Simulation summary

Task: estimate the r²SCAN result for Ge in +3.5% strained Si(001) in the presence of As (Δμ = −0.32 eV).
Answer: surface formation energy 0.873 J/m², critical Δμ for surface clearing -0.881 eV, average surface stress 2.00 N/m and separation from the nearest phase boundary 0.48 eV